Compound	Space group	System	Method	Energy difference ΔE with respect to the unstrained lattice [meV/atom]	Mean in-plane stress σ∥ (positive = tensile) [GPa]
Al2Ir6Zn3Zr	Immm, #71	-1.5% (100) biaxial strain	PET-OMat-S (machine-learned potential)	8.094	-6.161